Q: What does r²SCAN give for Ca3Pd2PtP3 (P-62m)?
A: The net spin moment is 0.00 μB per atom.

Q: What does GGA-PBEsol give for Na<sub>4</sub>Pt<sub>3</sub> intermetallic (P4/mmm)?
A: The net spin moment is 0.00 μB per atom.

Task: estimate the r²SCAN+rVV10 result for RuAs2P2 (P21/c).
Answer: net spin moment 0.00 μB per atom

Q: What does HSE06 give for Tl<sub>4</sub>WO<sub>5</sub> (thallium tungsten oxide) (P-1)?
A: The net spin moment is 0.00 μB per atom.

Q: What does r²SCAN give for NaLiZn<sub>2</sub>Bi<sub>2</sub> intermetallic (P-3m1)?
A: The net spin moment is 0.00 μB per atom.

Task: estimate the r²SCAN+rVV10 result for PbI<sub>2</sub> (lead iodide) (C2/m).
Answer: net spin moment 0.00 μB per atom

Q: What does r²SCAN+rVV10 give for LaBiTa<sub>2</sub>O<sub>8</sub> (lanthanum bismuth tantalum oxide) (P1)?
A: The net spin moment is 0.00 μB per atom.

Task: estimate the r²SCAN+rVV10 result for NaAlTe<sub>2</sub> (sodium aluminum telluride) (I-4m2).
Answer: net spin moment 0.00 μB per atom